Q: What does r2SCAN meta-GGA give for a (101̄1)-oriented AlAuS₂ surface (P6₃/mmc, hexagonal) (outermost layer a half-occupied layer of Al, subsurface S)?
A: The surface energy is 0.6 J/m2.

Q: What does r2SCAN meta-GGA give for a (101)-oriented SrBa₂BN₃ surface (P4/mmm, tetragonal) (outermost layer a half-occupied layer of Sr, subsurface Ba) (remark: The ionisation energy lies outside the usual range, so it may be wrong)?
A: The surface energy is 0.7 J/m2.

Task: estimate the r2SCAN meta-GGA result for the (100) surface of CeRhSi3 (I4mm) (ending in CeRhSi3 over CeRhSi3).
Answer: surface energy 1.3 J/m2

Task: estimate the r2SCAN meta-GGA result for a (001)-oriented PtP₂O₇ surface (P2₁/c, monoclinic) (outermost layer a half-occupied layer of O, subsurface O, P, PO₂, a half-occupied layer of O and O).
Answer: surface energy 1.4 J/m2

Task: estimate the r2SCAN meta-GGA result for a (100)-oriented beta-Ca surface (outermost layer Ca, subsurface Ca).
Answer: surface energy 0.5 J/m2

Q: What does r²SCAN+rVV10 give for a (101̄7)-oriented CaSrTe₂ surface (R3̄m, rhombohedral) (outermost layer a half-occupied layer of Sr, subsurface Te)?
A: The surface energy is 0.7 J/m2.

Task: estimate the r2SCAN meta-GGA result for the (110) surface of Tl2Fe3S4 (Ibam) (ending in Fe over 2 S, Tl and Fe).
Answer: surface energy 0.6 J/m2

Q: What does r2SCAN meta-GGA give for a (0001)-oriented CaAl₂O₇B₂ surface (R3̄c, rhombohedral) (outermost layer a half-occupied layer of Ca, subsurface O₃B)?
A: The surface energy is 1.0 J/m2.

Q: What does r2SCAN meta-GGA give for the (001) surface of Sr2MnReO6 (P21/c) (ending in half a plane of Sr2O2 over 2 O, MnRe, 2 O, Sr2O2 and 2 O)?
A: The surface energy is 1.1 J/m2.

Task: estimate the r2SCAN meta-GGA result for the (100) surface of Y12Ni6Sn (Im-3) (ending in 4 Y over Ni).
Answer: surface energy 1.2 J/m2

Task: estimate the r2SCAN meta-GGA result for a (201)-oriented In₃Pd₅ surface (Pbam, orthorhombic) (outermost layer Pd₂In, subsurface PdIn).
Answer: surface energy 1.1 J/m2

Task: estimate the r2SCAN meta-GGA result for a (101)-oriented anticotunnite Li₂O surface (outermost layer Li₂O, subsurface Li) (remark: The electron affinity lies outside the usual range, so it may be wrong).
Answer: surface energy 1.0 J/m2

Task: estimate the r²SCAN+rVV10 result for a (111)-oriented SbSe₂ surface (C2/m, monoclinic) (outermost layer Se, subsurface Se and Sb).
Answer: surface energy 0.3 J/m2

Task: estimate the r²SCAN+rVV10 result for a (101)-oriented chalcopyrite SnMgAs₂ surface (outermost layer a half-occupied layer of As, subsurface Mg, As and Sn).
Answer: surface energy 0.9 J/m2

Q: What does r2SCAN meta-GGA give for the (10-11) surface of CaCu5-type YCu5 (P6/mmm) (ending in half a plane of Cu over Cu and YCu2)?
A: The surface energy is 1.6 J/m2.

Task: estimate the r2SCAN meta-GGA result for the (001) surface of EuRh2P2 (I4/mmm) (ending in half a plane of Eu over P).
Answer: surface energy 1.0 J/m2